Calculated properties

[LDA] ZrO2, o-phase, Pbca, antipolar, epitaxial constraint: polar phase (101), biaxial strain +1%, orientation chosen by lowest energy for this phase (remark: not checked against measurements): energy difference from the polar Pca2_1 film, E − E_film(Pca2_1) = -9.9 meV per formula unit
[r²SCAN ΔSCF] hafnon (HfSiO4), Ti-F pair (TiHf–FO), charge +1, atom: Ti with 7 O at 1.94 to 2.27 Å, part of the defect (remark: such values missed their lab check, which had only other elements): Ti 2p binding energy minus that of titanium substituting for hafnium in charge state 0 = 0.44 eV, Ti 2p BE shift due to initial-state effects, relative to the Ti-on-Hf defect at q = 0 = 0.36 eV, final-state relaxation contribution to the Ti 2p BE shift (reference: Ti on the Hf sublattice at charge 0) = 0.08 eV
[ωB97X-D3(BJ)] transition state of the gas-phase protolysis Nb(N(CH3)2)5 + CH3CH(CH3)OH → Nb(CH3CH(CH3)O)(N(CH3)2)4 + HN(CH3)2, on the singlet potential energy surface: imaginary frequency ν‡ (absolute value) = 526 cm-1, overall charge on the first reactant's atoms by Hirshfeld (stockholder) partitioning = -0.01 e
[r²SCAN ΔSCF on r²SCAN+rVV10 geometries] hydroxylated α-Al2O3(0001) surface with 15.3 bridging OH groups per nm², Mg atom (bonded to 3 C, and to 3 O of the surface) of intact adsorbed MgCp2, adsorbate coverage of 0.73 per nm² (remark: its lab check passed, but had no case like this; partly dissociated, with a bond stretched by over 18%; its calibration, in a metal, may not carry over): binding energy Eb of the magnesium 2p3/2 level with respect to the vacuum level of the surface without adsorbates (calibrated to one measured line) = 53.83 eV
[r2SCAN] SnO2 in P4_2/mnm, #136, rutile-type structure, uniaxial tension along [100], other stresses relaxed: lowest phonon frequency at 15% tensile strain (small-supercell wavevectors, translational modes excluded, negative if imaginary) = 2.47 THz, lowest phonon frequency at 22.5% tensile strain (small-supercell wavevectors, translational modes excluded, negative if imaginary) = 1.01 THz
[rev-vdW-DF2] one O-for-Si substitution 0.4 Å deep in ZrSi2(021) with Si termination, lattice constants c < a < b, O shifts off the site in the relaxed structure: nearest O–Zr separation = 2.26 angstrom
[r²SCAN+rVV10] 4-atom tin cluster adsorbed on the hydrogen-passivated 4H-SiC(0001) surface (one H per outermost Si), most stable horizontal arrangement: shortest Sn-Sn distance in the cluster = 2.83 angstrom, shortest distance to a surface H atom = 2.85 angstrom, sum of the Bader charges of the cluster atoms = 0.06 e, net Hirshfeld spin moment of the cluster = 0.0 Bohr magnetons, E_adh, frozen free-cluster reference (positive = bound) = 0.53 eV
[LAK on r²SCAN geometries] amorphous In-Ga-Zn oxide (In:Ga:Zn = 2:1:3), O atom (bonded to 4 Zn; 2.51 Å from the defect) at an O vacancy holding one H (charge -1; as H on metal; the missing O was bonded to 2 In and 2 Zn; nearest metals In at 1.4 Å, In at 2.3 Å, Zn at 2.4 Å, Zn at 3.1 Å and Zn at 3.1 Å) (remark: such values missed their lab check; a learned potential made the glass; it may ionize in a larger cell; metals trap two of the electrons, and in HSE06 such forms are almost never as stable as charge +1; the sign means little, as η is near 1): electric quadrupole coupling constant C_Q of the O-17 nucleus = -1.23 MHz
[rev-vdW-DF2] aminated monoclinic HfO2(001) with surface densities of 3.8 bridging NH2/nm² and 3.8 bridging OH/nm², band of the antisymmetric Hf-O stretch of OH bonded to two Hf (4 modes per cell), 1.1 nm² per periodic cell: d_avg of the bonds involved in the stretching mode = 2.146 angstrom
[harmonic transition-state theory on RPBE//rev-vdW-DF2] the reaction Pt(CH3)2(CO)2* + O* → Pt(CH2)(CH3)(CO)2* + OH* on Pt(111) (remark: a bond is so stretched that an adsorbate may be little more than its pieces; a ligand is bound by another atom than usual): log10 kb (s⁻¹ per site, unit coverages) at 300 °C = -2.2
[PBEsol ΔSCF on r²SCAN+rVV10 geometries] clean Rh(111), C atom (in a molecule with no bond to the surface; bonded to 2 H, C and Ga; one of 3 alike) of intact adsorbed GaEt3, adsorbate coverage of 1.01 per nm² (remark: not checked against measurements; at best metastable, as a reacted form is lower; a charge-transfer final state, so the main line may lie higher): core-level C 1s binding-energy shift (relative to C bonded to 2 H, C and Ga in gaseous GaEt3, after adding the adsorbate-free surface's work function) = -0.73 eV
[RPBE//rev-vdW-DF2] Ni(CO)4/O3 process for Ni, Ni(CO)4(g) + 4 O3(g) → Ni(s) + 4 CO2(g) + 4 O2(g) (remark: this method missed its lab check, putting depositions too far uphill): ZPE-uncorrected reaction energy (electronic energies only) = -15.51 eV, Gibbs free energy of reaction at 200 °C and 1 bar partial pressure of each gas = -17.02 eV, Gibbs free energy of reaction at 300 °C and 1 bar partial pressure of each gas = -17.36 eV, Gibbs free energy of reaction at 400 °C and 1 bar partial pressure of each gas = -17.69 eV
[PW6B95-D3(BJ)//ωB97X-D3(BJ)] an intermediate of the gas-phase ligand exchange Mo(CH3)2Cl2 + Al(CH3)3 → Mo(CH3)3Cl + Al(CH3)2Cl, triplet, with both the old and the new bonds (remark: not checked against measurements): ΔH_298 with respect to the isolated reactants = -82.2 kJ mol⁻¹
[r²SCAN+rVV10] α-cristobalite SiO2(101) with 4.9 single silanols per nm², surface O atom (bonded to H and Si, and to In of the adsorbate; donating an H bond to O; 0.1 Å below the adsorbate-free surface's top heavy atom) beside the adsorbed product of the step O-InCl2* + Sb(SiMe3)3 → O-InCl(Sb(SiMe3)2)* + SiMe3Cl (earlier: InCl3 monomer binds at O-H and loses Cl as HCl), coverage 0.61 per nm² (remark: the product may have lower forms): oxygen–hydrogen bond length = 0.98 angstrom, oxygen–silicon bond length = 1.67 angstrom, distance from surface O to the bonded In atom of the adsorbate = 2.33 angstrom, H···O distance as donor D in D–H···O = 2.17 angstrom
[r2SCAN] a-InGaZnO (In:Ga:Zn = 1:2:1), O atom (bonded to 3 Ga and 1 Zn; 3.10 Å from the defect) at interstitial H (charge +1; as a hydroxyl; nearest metals Ga at 2.4 Å, Ga at 2.5 Å, Zn at 2.9 Å, In at 3.1 Å and Ga at 3.2 Å) (remark: not checked against measurements; a learned potential made the glass; without the cell's charged background, about 0.2 eV higher per unit of positive charge; with the core hole its sign may differ): initial-state chemical shift of the O 1s binding energy from its mean in the defect-free film = -0.04 eV, initial-state contribution to the O 1s binding energy shift, referenced to the same atom with no defect present = 0.01 eV
[PBEsol] Ge at the coincidence interface of Rh(111) with β-Si3N4(0001), one solute atom per 1.56 nm², matched at 25:3 surface cells, rotated by 30°, Si3N4 strained by 2% and 2% (remark: not checked against measurements; an idealized interface, with no sites tried inside the Si3N4): lowest segregation energy, referenced to a substitutional site in bulk Rh (negative values favour segregation) = -0.92 eV
[r²SCAN+rVV10 on rev-vdW-DF2 geometries] bare AlN(10-10), ordered monolayer of the carboxylic acid C7H6O2 (R-COOH → RCOO* + H*, R = phenyl, H* on a surface anion), 3.24 molecules per nm², 1 per cell (remark: this kind of calculation missed its lab check; such changes were mostly too negative): vacuum level shift ΔE_vac on coating, excluding band bending = -1.78 eV
[DD-PBE0 on HSE06 geometries] tetragonal GeO2, Tc substituting for Ge (TcGe), charge +2, spin 1/2, about D2h symmetry, nucleus: O with 1 Tc at 1.88 Å and 2 Ge at 1.92 to 1.99 Å, 1.88 Å from the atom with the most spin, mean of 4 alike: ¹⁷O isotropic hyperfine coupling constant = 2.36 MHz, anisotropic part b of the ¹⁷O hyperfine interaction (A∥ = a_iso + 2b) = -6.45 MHz, nuclear quadrupole coupling constant of ¹⁷O = 2.59 MHz, local spin population from Voronoi analysis = 0.019 electrons
[HSE06-D3(BJ)//r²SCAN+rVV10 with a CCSD(T) cluster correction] Si(100)-(2×1), with one H on each dimer atom, etch step (*Si)2(*SiH)Si• + CH2F2(g) → (*Si)2(*SiH)SiF + CH2F(g) (the dangling bond taking F from CH2F2), 1.18 nm² cell (remark: this method missed its lab check on barriers; semilocal DFT tends to lower or remove radicals' barriers): Ea (from the adsorbed state) = 1.44 eV, barrier height relative to the separated reactants = 1.26 eV, reverse barrier from the adsorbed products = 2.07 eV, max(E_later − E_earlier) over all pairs of states on the reaction pathway, desorption included = 1.44 eV
[r²SCAN+rVV10//rev-vdW-DF2] fluorine loss from adsorbed SiF2N(CH3)2 (SiF2N(CH3)2* → SiFN(CH3)2* + F*) on the Mo/Si-terminated (110) slab of tetragonal MoSi2 (remark: not checked against measurements): ΔEr (each adsorbed species calculated separately) = 0.67 eV
[transition-state theory on r²SCAN+rVV10] amorphous Si44O66 (SiOₓ, x = 1.5), reaction Si-O + NH3 → Si-NH2 + H-O of one molecule with one Si-O bond, one bond chosen as representative, 1.61 Å long, coordination 4 O at the attacked Si and 2 Si at the leaving O, angle at that O 165° (remark: not checked against measurements; the glass is a bond-switching model; other bonds change too; includes the molecule's move from another atom, where it may react more easily; no tunnelling or back reaction): pre-exponential factor including the ZPE term at 25 °C (log10 of the value in s⁻¹) = 13.7, log10 of the reaction rate constant k in s⁻¹ at 400 °C, starting from the molecular precursor state beside the bond = -6.2, pre-exponential factor including the ZPE term at 400 °C (log10 of the value in s⁻¹) = 13.2, log10 of the reaction rate constant k in s⁻¹ at 900 °C, starting from the molecular precursor state beside the bond = 1.9, pre-exponential factor including the ZPE term at 900 °C (log10 of the value in s⁻¹) = 13.0
[rev-vdW-DF2] the reaction CNH2* → CNH* + H* on Al/Cu-terminated θ-CuAl2(101): nitrogen-hydrogen distance in the activated complex (bond being broken) = 1.61 angstrom, imaginary frequency of the transition state (magnitude, rigid slab) = 1074 cm-1, net adsorbate charge at the transition state from Bader analysis = -2.56 e, ZPE correction to the forward barrier = -0.22 eV
[binary-encounter-Bethe (BEB) theory on G0W0 levels//ωB97X-D3(BJ)] gaseous Ru(CO)3(PMe3), name: tricarbonyl(trimethylphosphine)ruthenium (remark: not checked against measurements): total electron-impact ionization cross section at 50 eV = 27.6 Å², total electron-impact ionization cross section at 70 eV = 29.4 Å², total electron-impact ionization cross section at 100 eV = 28.9 Å², total electron-impact ionization cross section at 200 eV = 23.4 Å², total electron-impact ionization cross section at 500 eV = 13.9 Å², total electron-impact ionization cross section at 1000 eV = 8.51 Å²
[r2SCAN] indium gallium oxide (amorphous, 3 In per 1 Ga), metal atom (of those within 4 Å) whose 1s level changes most at interstitial H (charge +1) (remark: such values missed their lab check; a learned potential made the glass; some sites aren't minima in HSE06; some sites include a lasting rearrangement of the glass): mean abs(C_Q) of ⁷¹Ga for 8 sites with Ga as that atom = 18.5 MHz, lowest gallium-71 quadrupolar coupling magnitude C_Q across 8 sites where the atom is gallium = 12.9 MHz, maximum absolute ⁷¹Ga quadrupolar coupling constant C_Q among 8 sites where that atom is Ga = 26.2 MHz, standard deviation (1σ) of the magnitude of the ⁷¹Ga quadrupolar coupling constant C_Q over 8 sites where that atom is Ga = 4.6 MHz, mean absolute ⁷¹Ga quadrupolar coupling constant C_Q for the 4 GaO_4 sites = 20.8 MHz, mean absolute ⁷¹Ga quadrupolar coupling constant C_Q for the 3 GaO_5 sites = 16.4 MHz
[binary-encounter-Bethe (BEB) theory on G0W0 levels//ωB97X-D3(BJ)] gaseous Co(MeCp)2, name: bis(methylcyclopentadienyl)cobalt (remark: not checked against measurements): σ_max (total electron-impact ionization) = 34.8 Å², electron energy at which the ionization cross section peaks = 76 eV
[TASK] C on Ga's site near the interface of Al2O3 on cation-terminated In0.5Ga0.5As(001), 2.9 Å into the In0.5Ga0.5As from interface 1, the upper cation-terminated (001) face of In0.5Ga0.5As against Al2O3 (remark: one site in one model; includes a wider rearrangement of the stack; the defect moves or rebonds away from this site; the same calculation in HSE06 missed its lab check): (+1/-1) charge transition level above the VBM of In0.5Ga0.5As = 0.65 eV
[harmonic transition-state theory on rev-vdW-DF2] *IrCl3 → *IrCl2 + *Cl on C2H5*-precovered Ir(111), 4.8 C2H5* nm⁻², slab cell with a surface area of 1.03 nm² (remark: this method missed its lab check on clean surfaces' barriers; the layer rearranges into a higher form than its reference, and a lower one may exist; may be too fast, as any rise to the separated fragments isn't counted): 200 °C forward rate constant, log10(k/s⁻¹) = 9.1, 300 °C forward rate constant, log10(k/s⁻¹) = 9.8, 400 °C forward rate constant, log10(k/s⁻¹) = 10.2, log10 of the reactive sticking probability at 300 °C, assuming no blocking by the layer = 0.0
[r²SCAN+rVV10] previously adsorbate-free (110) face of GaAs loaded with 2.2 HCl per square nanometer, 1.35 nm² slab cell (remark: from a provisional projection): average As-Ga back-bond ICOHP before surface modification (bonds that stay intact, surface As that receives 1 added H) = -5.25 eV, final-state average ICOHP of the unbroken back bonds to Ga of surface As atoms having 1 added H neighbors = -4.92 eV
[r²SCAN molecular dynamics] bare tetragonal SrTiO3(001), SrO-ended, recoil ejection of O from the surface, kick along the outward normal to the O atom, which has 1 O-Ti and 4 O-Sr bonds to the surface and is outermost, 1.21 nm² cell at 0 K, one trajectory after a recoil of 10.05 eV (remark: the fragment may still share charge with the slab where its flight was stopped): normal translational energy En of O at time 45.57 fs = 2.62 eV, normal translational energy En of O at time 53.79 fs = 2.29 eV
[HSE06 on r²SCAN geometries] F-43m InSb host with silicon incorporated at 6.25% of the indium lattice positions (9.0×10²⁰ cm⁻³), non-SOC calculation, ordered array of charge-neutral dopants, undoped r2SCAN+rVV10 cell parameters (remark: this method missed its lab check; the sampled k-points may miss some valleys): blue shift of the absorption edge of the undoped host at the same electron concentration in jellium = 1.192 eV, m*e,opt of the undoped host at matched carrier density with jellium compensation = 0.199 m₀, unscreened ωp of the jellium-compensated pristine host at equal electron concentration = 2.50 eV
[binary-encounter-Bethe (BEB) theory on Hartree-Fock orbitals with an ωB97M-V threshold] gaseous Co(vtms)(CO)2(NO), name: dicarbonyl(nitrosyl)(vinyltrimethylsilane)cobalt (remark: not checked against measurements; its ionization threshold is unsure; spin-contaminated): σ_max (total electron-impact ionization) = 25.4 Å², electron energy at which the ionization cross section peaks = 87 eV
[harmonic transition-state theory on RPBE//rev-vdW-DF2] reaction Ru(CH3)Cp(CO)2* → Ru(CH3)Cp(CO)* + CO* on Ru(0001) precovered with 6.3 CH3 per nm², slab cell with a surface area of 1.59 nm² (remark: the layer rearranges into a higher form than its reference, and a lower one may exist; the search may have missed a lower arrangement of the layer; any barrier to entering the layer is left out; may be too fast, as any rise to the separated fragments isn't counted): log10 of the reactive sticking probability at 300 °C, assuming no blocking by the layer = -25.0